Computed values

Co(0001) with Pt in a quarter of its top layer was studied in RPBE (remark: the added element's arrangement is assumed), where its d-band centroid of outermost-layer Co measured from the Fermi level equals -1.44 eV and its d-band centroid of outermost-layer Pt measured from the Fermi level equals -2.84 eV.